Calculated properties

## HgZn3Se2Te2 (space group Pm)
Stillinger-Weber (force field) results
remark: without LO-TO splitting
highest optical phonon frequency at Γ: 319 cm^-1

## cubic La2FeVS6 (space group #225)
HSEsol results
magnetic moment per atom: 0.67 Bohr magnetons per atom

## monoclinic SiGe (space group #6)
DFT (PBE) results
unit cell dimension a: 6.855 Å
lattice parameter b: 3.962 Å
lattice parameter c: 12.99 Å
theoretical density: 3.790 g/cm^3
average distance from each atom to its closest neighbor: 2.408 Å
∠(a, c) of the conventional cell: 90.00 deg

## MgCu5S3Se3 (space group P3m1)
r2SCAN meta-GGA results
theoretical density: 4.782 g/cm^3
average distance from each atom to its closest neighbor: 2.283 Å
unit cell dimension a: 3.787 Å
lattice parameter c: 18.88 Å
mean bond length between the Cu site and its 4 nearest neighbours: 2.317 Å